[HSE06 on r²SCAN geometries] non-crystalline In–Ga–Zn oxide with [In]:[Ga]:[Zn] = 1:3:2, O atom (bonded to 2 Ga and 1 Zn; 3.09 Å from the defect) at an O vacancy (charge +2; the missing O was bonded to 1 In and 3 Ga; nearest metals Ga at 2.2 Å, In at 2.3 Å, Ga at 2.5 Å, Ga at 2.6 Å and Ga at 3.0 Å) (remark: such values missed their lab check; a learned potential made the glass): nuclear quadrupole coupling constant C_Q of ¹⁷O = 5.80 MHz
[PBE0-D3(BJ)/SMD//B3LYP-D4 with 12 explicit outer waters] formation of the [GaCl3(OH)]⁻ anion by H⁺ release from aqueous [GaCl3(H2O)] (remark: the same calculation in ωB97M-V/SMD missed its lab check; the method's mean absolute error on like measurements is 2.2 log units): −log Ka at 25 °C = 1.6
[rev-vdW-DF2] (0001) surface of β-Si3N4 bearing 6.0 NH2 and 6.0 NH per square nanometer, band of the antisymmetric N-H stretch of hydrogen-bonded NH2 bonded to Hf and Si (one mode per cell) at the reacting site before the step N-HfCl3* + NH3 → N-HfCl2(NH2)* + HCl (earlier: HfCl4 binds at N-H and loses Cl as HCl), 1.5 nm² cell: average interatomic distance in the bonds that stretch = 1.029 Å
[transition-state theory on ωB97M-V//r²SCAN+rVV10] dried amorphous SiO2 surface exposing strained Si sites (free OH density 1.4 nm⁻²), reaction AsH3 → AsH2* + H* (with the H going to the surface's O, opening one of the surface's Si-O bonds), 1.45 nm² cell, gas at 10 Pa (remark: r2SCAN+rVV10 missed its lab check on sticking probabilities; one patch of a glass that a learned potential made; the slab has a lower form): Arrhenius activation energy for reaction from the adsorbed state (250 °C) = 1.18 eV, log10[k(250 °C)/s⁻¹] for the adsorbed precursor state reacting = 1.0, decadic logarithm of the reverse reaction rate constant, k in s⁻¹, at 250 °C = -6.8, base-10 logarithm of the reactive sticking coefficient, 250 °C = -11.9
[r2SCAN] CuAl2 (space group I4/mcm, #140), Ir at the Cu position (IrCu): net Bader charge of iridium = -4.46 e, local magnetic moment on Ir = 0.0 μ_B, Ω_rel = 4.5 Å^3, closest Ir-Cu contact = 2.51 Å, closest Ir-Al contact = 2.55 Å
[r2SCAN] periclase (MgO), S at the O position (SO), in its lowest form at each charge (remark: the supercell may bias an open shell's anisotropy; not checked against measurements): lowest principal value of the defect elastic dipole, q = +1, Fermi energy at the valence-band maximum (expansion positive) = 12.1 eV, intermediate principal value of the elastic dipole tensor (positive = expansive) for charge state +1, Fermi level at the VBM = 19.9 eV, maximum eigenvalue of the elastic dipole tensor Pij for q = +1 and EF = E_VBM (positive = expansive) = 19.9 eV
[r2SCAN] bixbyite In2O3, Ar hopping between interstitial positions, path: the lowest for long-range travel, charge 0 (remark: not checked against measurements): lowest eigenvalue of the saddle-point elastic dipole tensor relative to the orientation-averaged ground state (positive for lattice expansion) = -9.8 eV, intermediate principal value of the saddle-point elastic dipole tensor relative to the orientation-averaged ground state (positive = expansive) = 5.6 eV, ΔP_max, largest principal elastic dipole of the transition state after subtracting the orientation-averaged ground-state dipole (positive for dilatation of the crystal) = 8.2 eV
[PBEsol] TiSi2 (space group Fddd, #70), C randomly substituted for Si, 6.2 per 100 lattice sites, or 9% of the Si sites: d_min(C–C) = 2.78 Å, shortest C–Ti distance = 2.07 Å, shortest C–Si distance = 1.87 Å, d_min(Ti–Ti) = 2.70 Å, shortest Ti–Si distance = 2.40 Å, d_min(Si–Si) = 2.38 Å
[ωB97M-V/C-PCM//B3LYP-D4] the aqueous cleavage of the Si-C bond of Si(OSiH3)3-CH3 (a cluster model of a low-k organosilicate) by HF, 3 further explicit waters, etchant at 1 mol/L, direct path with no adduct (remark: this method missed its lab check): Δ‡G at 25 °C (greatest increase from the reactants or any preceding local minimum) = 182.0 kJ mol⁻¹, log10(k_Eyring/s⁻¹) per bond at 25 °C with 1 mol/L etchant = -19.1
[r²SCAN+rVV10] amorphous sp²-bonded BN, one Ne atom, at one cell's bottleneck, in a ring of 9 B and 9 N atoms, centred 2.17 Å from the nearest atom of the undisturbed glass, closest contact Ne to N 2.36 Å (remark: the glass is a bond-switching model): hop distance over the barrier = 5.0 Å, largest net atomic displacement in the glass network on barrier crossing = 0.1 Å, single-hop migration barrier from the shallower site (coarser settings) = 0.51 eV, saddle-point energy of that single hop relative to its lower-energy endpoint (lower-precision settings) = 0.55 eV
[ωB97M-V//ωB97X-D3(BJ)] gas-phase reaction e + SiH3Br → SiH3 + Br⁺ + 2e (remark: not checked against measurements): 0 K thermochemical threshold energy = 15.61 eV
[r²SCAN+rVV10 on rescaled rev-vdW-DF2 geometries] substitutional Al at the Si site 0.7 Å below the Si/Ti-terminated TiSi(210) surface, axes b < c < a (remark: the same calculation in rev-vdW-DF2 missed its lab check on pure metals): substitution energy of Al for Si relative to bulk Al and bulk Si = 1.09 eV, ΔE_seg (this site minus the equivalent site at 5.0 Å depth) = 0.13 eV
[r2SCAN] reduced-density amorphous InGaZnO4 (ρ = 5.24 g cm⁻³), O atom (bonded to 3 In and 1 Ga; 3.42 Å from the defect) at an O vacancy holding one H (charge -1; as H on metal; the missing O was bonded to 2 Ga and 1 Zn; nearest metals Zn at 1.5 Å, Ga at 1.7 Å, Ga at 2.1 Å, In at 3.3 Å and In at 3.8 Å) (remark: such values missed their lab check; a learned potential made the glass; metals trap two of the electrons, and in HSE06 such forms are almost never as stable as charge +1): nuclear quadrupole coupling constant C_Q of ¹⁷O = 1.73 MHz, quadrupole asymmetry parameter η = 0.40
[ωB97M-V//ωB97X-D3(BJ)] gaseous Nb(O)H2⁺, triplet, rearranged, cation of: dihydridooxoniobium (remark: a ground state's spin is unsure): singlet energy relative to the triplet (without ZPE) = 0.05 eV
[harmonic transition-state theory on optB88-vdW//rev-vdW-DF2] CH3CH2OH* + F* -> CH3CH2O* + HF* on Mo (110) (remark: the same calculation in rev-vdW-DF2 missed its lab check on barriers): base-10 logarithm of the per-site reverse rate constant in s⁻¹ at 300 °C and unit coverages = 9.3
[PBE0-D3(BJ)//ωB97X-D3(BJ)] gas-phase dissociative ionization e⁻ + AsH2(iPr) → AsH(iPr)⁺ (rearranged) + H + 2 e⁻ (remark: not checked against measurements): 0 K thermochemical threshold energy = 10.72 eV
[ωB97M(2)//PBE0-D3(BJ)] gas-phase reaction Ti(C5Me5)I3 → Ti(C5Me5)I2 + I (remark: the functionals disagree widely): BDE at 298 K = 252.9 kJ mol⁻¹
[rev-vdW-DF2] decomposition of adsorbed MoO2I2 to adsorbed MoOI2 and adsorbed O on the silicon-terminated (10-11) face of hexagonal MoSi2 (remark: this method missed its lab check; it probably has a faster way to split): Ea from the adsorbed reactant = 0.69 eV, ETS − E(gas-phase reactant) = -2.92 eV
[r²SCAN-D4//PBE0-D3(BJ)] gas-phase reaction [Zr(NH2)4]2 → 2 Zr(NH2)4 (remark: not checked against measurements): dissociation enthalpy at 298 K = 147.5 kJ mol⁻¹
[RPBE on rescaled rev-vdW-DF2 geometries] Zn substituting for one Rh atom at a depth of 4.3 Å in Rh(111) (remark: the same calculation in rev-vdW-DF2 missed its lab check on pure metals): substitution energy of Zn for Rh relative to bulk Zn and bulk Rh = -0.28 eV
[PBEsol] polar Pca2₁ phase of Hf0.75Zr0.25O2 with 6.25 cat.% Ga and compensating vacancies on 1.56% of O sites, stress-free, one quasi-random Hf23Zr7Ga2O63 cell, single domain, axis 1 the long one and 3 along the polarization as counted from fluorite (remark: not checked against measurements): piezoelectric strain coefficient d33 = -1.5 pm/V, piezoelectric strain coefficient d31 = -3.7 pm/V, piezoelectric strain coefficient d32 = -2.3 pm/V, piezoelectric strain coefficient d15 = -4.5 pm/V, piezoelectric strain coefficient d24 = 11.1 pm/V, substrate-clamped piezoelectric response d33,f along c = -3.30 pm/V
[r²SCAN-D4/SMD//B3LYP-D4 with 12 explicit outer waters] reaction [Cu(C2O4)(H2O)4] + C2O4²⁻ ⇌ [Cu(C2O4)2(H2O)]²⁻ + 3 H2O in aqueous solution, ligand, in any protonation state: oxalate (remark: the same calculation in ωB97M-V/SMD missed its lab check; the method's mean absolute error on like measurements is 1.9 log units): log K for binding at 25 °C = 4.9
[PBEsol + non-self-consistent spin-orbit coupling on rescaled r²SCAN geometries] Ag (space group Fm-3m, #225), free-standing (100) nanofilm (thickness 0.62 nm), 3 atomic layers, 300 K, current along [011] (remark: not checked against measurements): ballistic-limit G/W (chemical potential shift Δμ = -0.2 eV) = 7.01 G₀/nm, ballistic-limit G/W (chemical potential shift Δμ = -0.1 eV) = 7.23 G₀/nm, ballistic-limit G/W (chemical potential shift Δμ = +0.1 eV) = 7.83 G₀/nm, ballistic-limit G/W (chemical potential shift Δμ = +0.2 eV) = 7.98 G₀/nm
[CCSD(T)//ωB97X-D3(BJ)] gas-phase dissociative ionization e⁻ + TaEtCl2 → TaEtCl⁺ (rearranged) + Cl + 2 e⁻ (remark: not checked against measurements; a ground state's spin is unsure): 0 K thermochemical threshold energy = 11.72 eV
[RPBE-D3//r²SCAN+rVV10] GaEt3 adsorbed on AlN(0001), with NH2 on three in four of the top Al atoms and NH3 on the rest, coverage 1.00 per nm², intact (remark: not checked against measurements; the slab has an unscreened polarization field): adsorption energy (negative if bound) = -0.86 eV
[r²SCAN+rVV10] free-standing (112) slab of tetragonal (P42/nmc) ZrO2 with 8 cation layers, indexed on a 3.6 × 3.6 × 5.2 Å cell, with 1 H2O taken up on each face per 37 Å² cell (remark: not checked against measurements): energy of the parent bulk crystal relative to the bulk monoclinic (P21/c) phase = 60.9 meV per cation
[ωB97M-V//ωB97X-D3(BJ)] O⁻ formation from gas-phase CrO2Br2⁻ by neutral loss of CrOBr2 (remark: not checked against measurements; unsure, as CCSD(T) disagrees; the double hybrid and the other functionals disagree): 0 K dissociation energy = 6.20 eV
[rev-vdW-DF2] *HCN → *CH + *N on Mo3Si(110) (Si-terminated) (remark: not checked against measurements): energy change of the surface reaction, each species adsorbed on its own = 0.10 eV
[r²SCAN ΔSCF on r²SCAN+rVV10 geometries] O-terminated TiN(111) (1 ML of O on the sites of the next N layer, with H on one third of the O atoms), Hf atom (bonded to 4 O, and to O of the surface) of intact adsorbed Hf(OMe)4, coverage 1.08 per nm² (remark: its lab check passed, but had no case like this; an idealized termination; its calibration, in a metal, may not carry over; the hole is probably overscreened in this small cell; less sure for a transition metal in a compound): Hf 4f7/2 core-electron binding energy (CEBE) from EF on a scale anchored to one measured line = 17.00 eV
[rev-vdW-DF2] the reaction WO(OH)Cl2* → WOCl2* + OH* on Si-terminated tetragonal WSi2(112) (remark: this method puts whole depositions too far uphill; the surface itself rearranges): energy change of the surface reaction, each species adsorbed on its own = -0.62 eV
[ωB97M-V//ωB97X-D3(BJ)] gas-phase silylation SiH(N(CH3)2)3 + SiH4 → CH3N(CH3)SiH(SiH3)N(CH3)CH3 + HN(CH3)2 (remark: not checked against measurements): activation enthalpy at 298 K relative to the separated reactants on the singlet surface = 181.4 kJ mol⁻¹
[ωB97X-D3(BJ)] gaseous Zr(CH2Ph)Cl3⁺, doublet, rearranged, cation of: (benzyl)trichlorozirconium: Hirshfeld atomic charge of Zr = 0.58 e, per-atom Cl Hirshfeld charge = -0.12 e, Hirshfeld ρs(Zr) = 0.03, Hirshfeld atomic spin population of each Cl = 0.01